PBEsol run on Cd1 Pb1 S1 Se1 (C2/m, monoclinic) finished: transverse speed of sound in a polycrystal = 1.841 km/s, elastic Debye temperature = 213.2 K
PET-OMat-S (machine-learned potential) run on Sc4Pd3PtBi4 (P-43m) finished: bulk modulus = 85 GPa
r2SCAN run on Cd1 Hg1 Se3 Zn1 (Imm2, orthorhombic) finished: density = 6.333 g/cm³, mean distance to the nearest neighbour = 2.565 Å, lattice constant a = 4.213 Å, lattice constant b = 4.220 Å, lattice constant c = 18.15 Å, mean distance from the Se site to its 4 nearest neighbours = 2.597 Å
r2SCAN run on Pd1 Rh2 Zn3 (P4/mmm, tetragonal), biaxially strained by -0.5% in the (100) plane finished: volume = 13.4 Å³ per atom